* SnMg2PBr3 in P4/mmm, tetragonal: MACE-MPA-0 (machine-learned potential) atomic volume 26.2 Å3/atom
* Fe6AsP2 in P-6, hexagonal: PET-OMat-S (machine-learned potential) atomic volume 11.4 Å3/atom
* SiGeN2O in P21: LDA atomic volume 12.6 Å3/atom
* MoSTe in P-3m1, trigonal: PBE+D3(BJ) atomic volume 20.5 Å3/atom
* TaZrC2 in P4/mmm, tetragonal: PBEsol atomic volume 11.7 Å3/atom
* Sn2ZrHfS8 in C2/m, monoclinic: PBEsol atomic volume 23.0 Å3/atom
* La2SrO4 in Cmcm, orthorhombic: MACE-MPA-0 (machine-learned potential) atomic volume 17.6 Å3/atom
* Al2Ga4As3P3 in P1, triclinic: PBEsol+D3 atomic volume 21.4 Å3/atom